We ran PBEsol on Al6Cu3Rh in P3m1, trigonal and found that its bulk modulus is 125 GPa.
We ran PBEsol on GeKRbZn in Amm2, orthorhombic and found that its bulk modulus is 17 GPa.
We ran PBEsol on ordered Cd0.6Zn0.4S0.4Te0.6 in Imm2, orthorhombic and found that its bulk modulus is 52 GPa.
We ran SevenNet-l3i5 (machine-learned potential) on BaGa3Ni in I4mm, tetragonal and found that its bulk modulus is 55 GPa.
We ran SevenNet-l3i5 (machine-learned potential) on Cu6Ni5Rh in P2/m, monoclinic and found that its bulk modulus is 159 GPa.
When BNb2Ru6 in Fm-3m, cubic is calculated with PBEsol, the bulk modulus is 297 GPa.
When Al6CuRu3 in Amm2, orthorhombic is calculated with PBEsol, the bulk modulus is 172 GPa.
When BiCsLiTl in R3m, rhombohedral is calculated with PET-MAD-S 1.6 (machine-learned potential), the bulk modulus is 18 GPa.
We ran MEAM (force field) on Co3Fe4 in R-3m, rhombohedral and found that its bulk modulus is 207 GPa.
When GaIn2SeTe2 in Imm2, orthorhombic is calculated with PET-OMAD-S (machine-learned potential), the bulk modulus is 49 GPa.
We ran SevenNet-l3i5 (machine-learned potential) on RhV4 in C2/m, monoclinic and found that its bulk modulus is 184 GPa.
When BiCdCu in F-43m, cubic is calculated with MACE-MPA-0 (machine-learned potential), the bulk modulus is 55 GPa.
We ran PET-OMAD-S (machine-learned potential) on Au5Cu2 in C2/c, monoclinic and found that its bulk modulus is 160 GPa.
When GaRu3Sc4 in R-3m, rhombohedral is calculated with PBEsol, the bulk modulus is 139 GPa.
When HfMn2P2 in I4/mmm, tetragonal is calculated with PET-OMat-S (machine-learned potential), the bulk modulus is 194 GPa.
We ran HSE06 on HfZrN2 in P-6m2 and found that its bulk modulus is 274 GPa.
When MgCaO2 in Pmmn is calculated with rigid-ion Morse (force field), the bulk modulus is 137 GPa.
When ordered BeZn0.5Cd0.5Si2P4 in C2, monoclinic is calculated with PET-OMat-S (machine-learned potential), the bulk modulus is 79 GPa.
When La3Li3Bi2Sb2 in I-4 is calculated with MACE-MPA-0 (machine-learned potential), the bulk modulus is 40 GPa.
We ran MACE-MPA-0 (machine-learned potential) on Au4InSb2Sn in I4/mmm, tetragonal and found that its bulk modulus is 64 GPa.
We ran SevenNet-l3i5 (machine-learned potential) on ordered Ba2Hf0.5Zr0.5O4 in Cmmm, orthorhombic and found that its bulk modulus is 108 GPa.
We ran PBEsol on HfNiPtZn in I-4m2, tetragonal and found that its bulk modulus is 186 GPa.
When Al2O6PbZr in P-3m1, trigonal is calculated with MACE-MPA-0 (machine-learned potential), the bulk modulus is 135 GPa.
When AlC3Ga2Mn3Sc6 in C2/m, monoclinic is calculated with PET-OMat-S (machine-learned potential), the bulk modulus is 128 GPa.